Simulation summary

crystal  space group  case  method  result  experiment
magnesium orthosilicate  P3̄m1  -1.5% [11̄00] uniaxial strain  r2SCAN  energy at which optical absorption first reaches 10 per micrometre 6.899 eV; reflectance (589 nm) 5.969 %; real part of the complex refractive index at 589 nm 1.647; k at 589 nm 0.000; real part of the complex refractive index at 193 nm 1.887; k at 193 nm 0.076  unstrained Mg2SiO4 (forsterite): refractive index 1.67 (at 589 nm, single value for birefringent crystal)
4H-tin disulfide  -  -  LDA  energy at which optical absorption first reaches 10 per micrometre 2.054 eV; reflectance (589 nm) 34.13 %; real part of the complex refractive index at 589 nm 3.730; k at 589 nm 0.527; real part of the complex refractive index at 193 nm 2.053; k at 193 nm 2.738  SnS2 (P-3m1): refractive index 2.16 (at 589 nm, least principal value)
ZrLuNO₂  Imma  -  r2SCAN  energy at which optical absorption first reaches 10 per micrometre 2.993 eV; reflectance (589 nm) 21.38 %; real part of the complex refractive index at 589 nm 2.718; k at 589 nm 0.070; real part of the complex refractive index at 193 nm 2.321; k at 193 nm 1.091  -
silicon disulfide  P3̄m1  at the lattice parameters of SiSe₂  rev-vdW-DF2  energy at which optical absorption first reaches 10 per micrometre 2.912 eV; reflectance (589 nm) 26.94 %; real part of the complex refractive index at 589 nm 3.127; k at 589 nm 0.296; real part of the complex refractive index at 193 nm 2.637; k at 193 nm 2.621  -
AlIn2GaN4  I-4  -  PBEsol  energy at which optical absorption first reaches 10 per micrometre 2.508 eV; reflectance (589 nm) 21.49 %; real part of the complex refractive index at 589 nm 2.673; k at 589 nm 0.357; real part of the complex refractive index at 193 nm 2.358; k at 193 nm 1.496  -
aluminum selenide  Pna2₁  -  r2SCAN  energy at which optical absorption first reaches 10 per micrometre 2.798 eV; reflectance (589 nm) 25.86 %; real part of the complex refractive index at 589 nm 3.064; real part of the complex refractive index at 193 nm 2.387; k at 193 nm 2.193  -
copper cadmium germanium sulfide  Pmn2₁  under 12 GPa pressure  Hartree-Fock  energy at which optical absorption first reaches 10 per micrometre 9.551 eV; reflectance (589 nm) 10.72 %; real part of the complex refractive index at 589 nm 1.973; k at 589 nm 0.000; real part of the complex refractive index at 193 nm 2.141; k at 193 nm 0.000  -
MgSr₂Cl₆  C2/m  -  DD-r2SCANH  energy at which optical absorption first reaches 10 per micrometre 8.461 eV; reflectance (589 nm) 6.370 %; real part of the complex refractive index at 589 nm 1.675; k at 589 nm 0.000; real part of the complex refractive index at 193 nm 1.858; k at 193 nm 0.000  -
W2AlInO8  Cm  -  optB88-vdW  energy at which optical absorption first reaches 10 per micrometre 2.904 eV; reflectance (589 nm) 23.78 %; real part of the complex refractive index at 589 nm 2.898; k at 589 nm 0.117; real part of the complex refractive index at 193 nm 1.828; k at 193 nm 0.802  -
MnCd₃S₃Se  Amm2  -  r2SCAN  energy at which optical absorption first reaches 10 per micrometre 3.110 eV; reflectance (589 nm) 19.64 %; real part of the complex refractive index at 589 nm 2.579; k at 589 nm 0.163; real part of the complex refractive index at 193 nm 2.083; k at 193 nm 1.464  -
gold(III) chloride  P2₁/c  +1.5% shear deformation between [001] and [010]  OFR2  energy at which optical absorption first reaches 10 per micrometre 1.694 eV; reflectance (589 nm) 27.79 %; real part of the complex refractive index at 589 nm 2.404; k at 589 nm 1.315; real part of the complex refractive index at 193 nm 1.790; k at 193 nm 0.316  -
AgCu₂AsSeS₃  Cm  -  r2SCAN  energy at which optical absorption first reaches 10 per micrometre 1.019 eV; reflectance (589 nm) 27.21 %; real part of the complex refractive index at 589 nm 2.990; k at 589 nm 0.715; real part of the complex refractive index at 193 nm 2.306; k at 193 nm 1.285  -
gamma-silicon nitride  Fd3̄m  (111) plane strained biaxially by +3%, remaining dimensions unchanged  TM  energy at which optical absorption first reaches 10 per micrometre 5.398 eV; reflectance (589 nm) 16.76 %; real part of the complex refractive index at 589 nm 2.386; k at 589 nm 0.000; real part of the complex refractive index at 193 nm 3.174; k at 193 nm 0.534  unstrained Si3N4 (amorphous): refractive index 2.05
O  P42/mnm  -  HSE06+D3  energy at which optical absorption first reaches 10 per micrometre 8.435 eV; reflectance (589 nm) 1.783 %; real part of the complex refractive index at 589 nm 1.308; k at 589 nm 0.000; real part of the complex refractive index at 193 nm 1.414; k at 193 nm 0.000  O2 (solid): refractive index 1.25 (4 K)
Ta₂AlScO₈  P2  at the lattice parameters of LuAlTa₂O₈  PBEsol  energy at which optical absorption first reaches 10 per micrometre 4.149 eV; reflectance (589 nm) 16.77 %; real part of the complex refractive index at 589 nm 2.387; k at 589 nm 0.000; real part of the complex refractive index at 193 nm 1.804; k at 193 nm 1.303  -
Mg₄SSe₂Te  Aem2  -  PBEsol  energy at which optical absorption first reaches 10 per micrometre 3.710 eV; reflectance (589 nm) 18.41 %; real part of the complex refractive index at 589 nm 2.503; k at 589 nm 0.026; real part of the complex refractive index at 193 nm 2.040; k at 193 nm 1.863  -